Calculated properties

When Ti substituting for Sc in ScZnGaAl (space group Pmmm) (1 in 8) is calculated with r2SCAN+D3(BJ)-ATM+SOC, the density of states within about 0.4 eV of the Fermi level is 0.293 states/eV per atom.